Calculated properties

## inward diffusion of O at the Ru(0001) surface, 1.7 O atoms/nm², from its most stable site up to 2.15 Å deep to that 2.15 to 4.3 Å deep
BEEF-vdW on rescaled rev-vdW-DF2 geometries results
overall barrier (without zero-point energy): 2.50 eV

## Ir(111) with 1.0 O/nm² on the terrace, etch step *IrO2 + *O → IrO3(g) (the Ir is an adatom, and takes O from the terrace), 1.02 nm^2 surface supercell
RPBE//r²SCAN+rVV10 results
remark: not checked against measurements; a higher saddle may lie on the way; the open-shell product is less sure
overall barrier (largest rise from any state to a later one, desorption included): 2.33 eV

## Si(100)-(2×1):F with one F on each dimer atom, etch step (*Si)2(*SiF)Si• + CCl4(g) → (*Si)2(*SiF)SiCl + CCl3(g) (the dangling bond taking Cl from CCl4), 1.18 nm^2 surface supercell
RPBE//r²SCAN+rVV10 results
remark: r2SCAN+rVV10 missed its lab check on barriers; no saddle was found; semilocal DFT tends to lower or remove radicals' barriers; the barrier from the intact adsorbed state is unknown
overall barrier (largest rise from any state to a later one, desorption included): 0.00 eV

## Mo(110) with 0.9 F/nm² on the terrace, etch step *MoF + *F → MoF2(g) (the Mo is an adatom, and takes F from the terrace), 1.12 nm^2 surface supercell
RPBE//r²SCAN+rVV10 results
remark: not checked against measurements; a higher saddle may lie on the way; the open-shell product is less sure
overall barrier (largest rise from any state to a later one, desorption included): 4.03 eV

## SiO2(101) surface (α-cristobalite) bearing 4.9 OH/nm² as single silanols, reaction O-H* + CoCp2 → O-Co(C5H5)* + CpH (first ligand exchange), periodic surface cell, 1.63 nm²
HSE06-D3(BJ)//r²SCAN+rVV10 results
remark: r2SCAN+rVV10 missed its lab check on barriers; a higher saddle may lie on the way; a spin crossing wasn't calculated; its electronic state is in doubt
overall barrier (largest rise from any state to a later one, desorption included): 1.18 eV

## H in-diffusion at Al/Sc-terminated Al3Sc(111), H areal density 1.1 nm⁻², from the energetically preferred site in the top 2.15 Å to that 2.15–4.3 Å below the surface
RPBE on rescaled rev-vdW-DF2 geometries results
remark: not checked against measurements
overall barrier (without zero-point energy): 0.33 eV

## Si(001)-(2×1):Cl, reaction AsH3(g) + Cl* → AsH2* + HCl(g) (exchange with a surface group; the two bonds swap partners) at a surface Ge atom next to Si, slab area 2.36 nm² per cell
HSE06-D3(BJ)//r²SCAN+rVV10 results
remark: not checked against measurements; includes a rearrangement after desorption
overall barrier (largest rise from any state to a later one, desorption included): 0.72 eV